First-principles data

With r2SCAN, we obtain for bismuth on the lanthanum site in cubic La2O3 (on the 8a site with 6 O neighbours at a mean 2.45 Å) a Bader charge of the Bi atom (defect charge +2) of 2.50 e, a Bader charge of the Bi atom (defect charge 0) of 1.87 e and a Bader charge of the Bi atom (defect charge -2) of 0.67 e. Calculations on bismuth on the indium site in ZB InAs with r2SCAN+rVV10 yield a Bader charge of the Bi atom (defect charge +2) of 0.63 e and a Bader charge of the Bi atom (defect charge +1) of 0.67 e. Calculations on bismuth on the aluminum site in wurtzite AlN with r2SCAN yield a Bader charge of the Bi atom (defect charge +2) of 1.95 e, a Bader charge of the Bi atom (defect charge +1) of 1.66 e, a Bader charge of the Bi atom (defect charge 0) of 1.45 e, a Bader charge of the Bi atom (defect charge -1) of 0.91 e and a Bader charge of the Bi atom (defect charge -2) of 0.34 e.